First-principles data

Compound & Space group & System & Theory & Remark & ΔE$_{sub}$ [eV] \\
\hline
YScN2 & Cmmm & C substituting for N (site 4 of 4), 1 in 24 & MACE-MPA-0 (machine-learned potential) & - & 3.44 \\
tetragonal Ba4 Ge1 P1 & P4/mmm & carbon on the phosphorus site (C$_\text{P}$), 1 in every 4 substituted & PET-MAD-S 1.6 (machine-learned potential) & - & 4.64 \\
V3B2 & P4/mbm & Co substituting for V (12-fold site), 1 in 18 & r2SCAN meta-GGA & - & 0.59 \\
BaMg2Ga6 & Immm & Zn substituting for Ga (3-fold site), 1 in 24 & DFT-LDA & doubtful: it includes the strain energy of another functional's geometry & 0.34 \\